PBEsol on r2SCAN geometries gives Ta migration by the vacancy mechanism in ZrB2 (space group P6/mmm) (on Zr's site, paired with a vacancy of Zr) (remark: not checked against measurements; may not be converged with the cell's size) a solute–vacancy binding enthalpy at 0 K (positive when the pair is bound) of 0.37 eV.

DD-PBE0 on HSE06 geometries gives a Zr–C defect pair (ZrHf–CO) in monoclinic HfO<sub>2</sub> (charge -1, spin 1/2, on the O site with 4 Hf at a mean 2.20 Å, about C1 symmetry, nucleus: Hf with 6 O at 2.04 to 2.27 Å and 1 C at 2.27 Å, 2.27 Å from the atom with the most spin) (remark: this charge is never the stable one) a Voronoi spin population of the atom of 0.084 electrons.